Calculated properties

1. gaseous AlClI, name: chloroiodoaluminium: binary-encounter-Bethe (BEB) theory on G0W0 levels//ωB97X-D3(BJ) (remark: not checked against measurements) total electron impact ionisation cross-section at 10 eV 0.206 Å², total electron impact ionisation cross-section at 12 eV 1.14 Å², total electron impact ionisation cross-section at 15 eV 3.38 Å², total electron impact ionisation cross-section at 20 eV 6.60 Å², total electron impact ionisation cross-section at 30 eV 10.2 Å², total electron impact ionisation cross-section at 50 eV 12.2 Å²
2. non-crystalline Ga-Zn oxide of metal composition Ga:Zn = 2:1, O atom (bonded to 2 Ga and 1 Zn at 1.84 to 1.93 Å), quenched structure 8, no defects: r2SCAN with semicore states (remark: such values missed their lab check; a learned potential made the glass) electric quadrupole coupling constant C_Q of the O-17 nucleus 5.30 MHz
3. amorphous In-Ga-Zn-O (In:Ga:Zn = 1:2:1), In atom (neighbours O at 2.07, 2.14, 2.14, 2.17, 2.23 and 2.57 Å; nearest metal Ga at 2.94 Å; 5.16 Å from the defect) at an O vacancy holding one H (charge 0; as H on metal; the missing O was bonded to 1 In, 1 Ga and 1 Zn; nearest metals Ga at 1.8 Å, Zn at 2.2 Å, In at 2.5 Å, Zn at 3.2 Å and Ga at 3.2 Å): LAK on r2SCAN geometries (remark: a learned potential made the glass; this form is never the stable one in HSE06) l = 0 component of the spin population in the atom's PAW augmentation sphere 0.003 electrons, p-orbital spin population in the atom's PAW sphere 0.002 electrons, d spin density integrated over the atom's PAW sphere 0.000 electrons
4. wurtzite GaN (P63mc), B on Ga's site next to Mn on Ga's site, charge +2, Cs symmetry, local vibrational mode: the 2nd highest of 8 found about its light atoms: RPBE at r2SCAN's lattice ν_harm 933 1/cm
5. first saddle point on the reaction path for Sc–N bond rupture by H3PO4 in water-solvated ScCl2(H2O)-NHSc(OH)2(H2O) (cluster model for ScN), 3 further explicit waters, etchant at 1 mol/L, a path on which the metal first binds the new group; at this point: Sc-O forms: ωB97M-V/SMD//B3LYP-D4 bond order (Wiberg) of the Sc–N linkage to the departing fragment 0.49, net atomic charge of the scandium centre from intrinsic atomic orbitals 1.19 e, IAO partial charge of the leaving nitrogen atom -1.00 e, Wiberg bond index (WBI) for the incipient Sc–O bond 0.06
6. Ta2AlC (P63/mmc), Fe on Ta's site: r²SCAN (remark: not checked against measurements) heat of solution of iron (references: bulk Fe and bulk Ta) 2.00 eV
7. CH3CNH(ads) on Pt(111): r2SCAN+rVV10//rev-vdW-DF2 (remark: the same calculation in rev-vdW-DF2 missed its lab check) formation energy referenced to gas-phase CH4, NH3 and H2 1.36 eV
8. oxidative attack of H2O2 on the Si–Ge bond of the Si(OH)3–Ge(GeH3)3 cluster model of SiGe in water, 3 extra explicit H2O, [etchant] = 1 M, multistep oxidation pathway: PBE0-D3(BJ)/SMD//B3LYP-D4 (remark: this method missed its lab check; ωB97M-V's barriers for Ge and SiGe are far above those from measured etch rates) overall free-energy barrier ΔG‡ (25 °C, largest climb from the reactants or any earlier minimum) 76.2 kJ mol⁻¹, log10 of the per-bond transition state theory rate in s⁻¹ at 25 °C in 1 M etchant -0.6